DFT results

gas-phase reaction InH2(NCO) → InH + HNCO by PBE0-D3(BJ) (remark: not checked against measurements) => ΔH^‡(298 K), single step 185.4 kJ/mol, entropy change from reactants to transition state at 298 K and 1 bar, one step 5 J/(mol K)
gas-phase reaction AlH2(Me-amd) → AlH(CH3NC(CH2)NCH3) + H2, Me-amd: N,N'-dimethylacetamidinate by r2SCAN-D4//PBE0-D3(BJ) (remark: the same calculation in ωB97M-V missed its lab check on main-group barriers) => ΔH‡_298 (single step) 193.9 kJ/mol
gas-phase reaction Hf(MeCp)(OiPr)3 → Hf(MeCp)H(OiPr)2 + Me2CO by ωB97M(2)//PBE0-D3(BJ) (remark: not checked against measurements; the saddle lies below the separated products) => ΔH^‡(298 K), single step 191.1 kJ/mol
metathesis reaction ScCl3 + SiH2I2 → ScCl2I + SiH2ClI in the gas phase by PW6B95-D3(BJ)//ωB97X-D3(BJ) (remark: not checked against measurements) => singlet TS enthalpy relative to isolated reactants (T = 298 K) 3.3 kJ/mol
the gas-phase silylation Al(CH3)2Cl + SiH2Cl2 → Al(SiHCl2)(CH3)2 + HCl by ωB97M-V//ωB97X-D3(BJ) (remark: not checked against measurements; the saddle lies below the separated products) => singlet TS enthalpy relative to isolated reactants (T = 298 K) 168.3 kJ/mol
gas-phase reaction SiH3(hmds) → SiH2 + SiMe3(NHSiMe3), hmds: bis(trimethylsilyl)amido by PBE0-D3(BJ) (remark: not checked against measurements; the saddle lies below the separated products) => ΔH^‡(298 K), single step 280.2 kJ/mol, entropy change from reactants to transition state at 298 K and 1 bar, one step 1 J/(mol K)
the gas-phase reaction Si(CH3)3(OCH3) + Si(OH)(CH3)(OSiH3)2 → Si(CH3)(OSiH3)2(OSi(CH3)3) + CH3OH, second reactant: a molecular model of a silanol beside a methyl; surface modeled: a low-k organosilicate by r2SCAN-D4//ωB97X-D3(BJ) (remark: not checked against measurements) => singlet TS enthalpy relative to isolated reactants (T = 298 K) 88.3 kJ/mol
the gas-phase reaction SiH2(NEt2)2 + NH3 → SiH2(NH2)(NEt2) + HNEt2 by CCSD(T)//PBE0-D3(BJ) (remark: not checked against measurements; the barrier from the reactants' complex may be much higher) => one-step activation enthalpy at 298 K relative to the separated reactants 115.0 kJ/mol
gas-phase reaction CH3C(O)OH + cyclo[OSiH2OSiH2OSiH2OSiH2] → CH3C(O)OSiH2OSiH2OSiH2OSiH2OH, second reactant: a molecular model of a siloxane ring of four Si; surface modeled: silica by r2SCAN-D4//ωB97X-D3(BJ) (remark: not checked against measurements) => singlet TS enthalpy relative to isolated reactants (T = 298 K) 37.0 kJ/mol
gas-phase reaction CoCp2 + Si(OH)4 → Co(OSi(OH)3)Cp + CpH, second reactant: a molecular model of a silanol, in a model with no Si-H; surface modeled: silica by r2SCAN-D4//ωB97X-D3(BJ) (remark: not checked against measurements; the saddle lies below the separated products) => activation enthalpy ΔH‡ at 298 K (quartet pathway, relative to isolated reactants) 76.7 kJ/mol
reaction TaCl5(g) + SiH3N(CH3)2(g) → Ta(N(CH3)2)Cl4(g) + SiH3Cl(g) (ligand exchange) by PW6B95-D3(BJ)//ωB97X-D3(BJ) (remark: not checked against measurements) => singlet TS enthalpy relative to isolated reactants (T = 298 K) 3.8 kJ/mol
the gas-phase reaction Ti(NMe2)4 + H2S → Ti(NMe2)3(SH) + HNMe2 by CCSD(T)//PBE0-D3(BJ) (remark: not checked against measurements; the barrier from the reactants' complex may be much higher) => one-step activation enthalpy at 298 K relative to the separated reactants 0.8 kJ/mol